* ordered Cd0.2Hg0.4Zn0.4O (R3m): SevenNet-0 (machine-learned potential) elastic constant C44 13.83 GPa, Poisson's ratio (Hill average) 0.409, longitudinal speed of sound in a polycrystal 4.019 km/s, transverse speed of sound in a polycrystal 1.576 km/s, elastic Debye temperature 213.2 K
* BaAuZn2Si (I4mm): PET-OMat-S (machine-learned potential) elastic constant C44 31.88 GPa, Poisson's ratio (Hill average) 0.309, longitudinal speed of sound in a polycrystal 3.506 km/s, transverse speed of sound in a polycrystal 1.844 km/s, elastic Debye temperature 218.9 K
* HfIr4Al3 (P4/mmm): PET-OMat-S (machine-learned potential) elastic constant C44 98.03 GPa, Poisson's ratio (Hill average) 0.294, longitudinal speed of sound in a polycrystal 4.985 km/s, transverse speed of sound in a polycrystal 2.692 km/s, elastic Debye temperature 364.4 K
* In5Ga2As7 (R3m): PET-OMAD-S (machine-learned potential) elastic constant C44 22.97 GPa, Poisson's ratio (Hill average) 0.289, Vickers hardness (empirical estimate) 3.992 GPa, longitudinal speed of sound in a polycrystal 4.025 km/s, transverse speed of sound in a polycrystal 2.193 km/s, elastic Debye temperature 243.6 K